First-principles data

hybrid DFT (HSE06) predicts that the (11-20) surface of Al2CuRu3 (space group P-3m1, trigonal) (4.2 Å thin film) has a density of states within about 0.2 eV of the Fermi level of 0.794 states/eV per atom.
DFT (LDA) gives the neutral Mo vacancy in Mo4ZrY (space group F-43m, cubic) (24 atoms per supercell) a density of states within about 0.4 eV of the Fermi level of 1.033 states/eV per atom.
HSE12s gives Ga-site Al (next to 1 Ga and 3 S) in ordered In0.25Ga0.75Se0.75S0.25 (space group R3m, rhombohedral) (1 in every 12 substituted) a calculated widest gap near the Fermi level of 1.773 eV and a calculated gap between filled and empty levels of 1.773 eV.
DFT (PBEsol) gives SrRuOsO6 (space group P312) (remark: doubtful) a net magnetic moment of 0.00 μB/atom.